DFT results

When Zr3SiO8 (space group I-42m) is calculated with r²SCAN, the average high-frequency dielectric constant is 4.617, the directionally averaged long-wavelength refractive index is 2.149 and the ne − no is -0.069.
We ran TASK on O4SiSn (space group Cmmm, no. 65) and found that its calculated bandgap is 4.01 eV.
When Ga4HfPt2Zr (space group Amm2, no. 38) is calculated with HSE06, the lowest Γ-point phonon frequency excluding acoustic modes (imaginary reported as negative) is 80.35 cm^-1.
We ran PBEsol on ClCs2KO (space group P4/mmm, no. 123) and found that its calculated minimum direct band gap is 0.471 eV.
When As4Ga6InSb3 (space group Cm, no. 8) is calculated with r²SCAN (remark: without LO-TO splitting), the highest Γ-point phonon frequency is 255 cm^-1.
As measured, HgTe (zincblende, F-43m) has a band gap of 0.0 eV (298 K, zero-gap, direct). We ran PBEsol+D3(BJ) on cinnabar-type mercury telluride and found that its calculated minimum direct band gap is 0.636 eV.
When Ge6SiSn (space group P3m1, no. 156) (at 0.5 GPa) is calculated with revTPSS, the volume is 24.0 Å3/atom.
We ran PET-MAD-S 1.6 (machine-learned potential) on Ti2SiGe3 (space group P3m1) (remark: doubtful: it relaxed to a cell whose proportions differ from the given one's by over 8%) and found that its formation enthalpy is 0.36 eV atom⁻¹.
When F6MoSr (space group C2/m, no. 12) ((100) biaxial strain, ε = +1.5%) is calculated with HSE03, the total magnetic moment per atom is 0.25 Bohr magnetons per atom.
When Sc3BiSeTe5 (space group Cm) (+2% biaxial strain in the (100) plane) is calculated with rVV10 (remark: without LO-TO splitting), the highest Γ-point phonon frequency is 232 cm^-1.
When C5GeSi4 (space group I-4m2, no. 119) is calculated with TASK, the calculated minimum direct band gap is 2.234 eV.
We ran OFR2 on SrAlPt2Ga4 (space group Amm2) (remark: doubtful: it includes the strain energy of another functional's geometry) and found that its formation enthalpy is -0.52 eV atom⁻¹.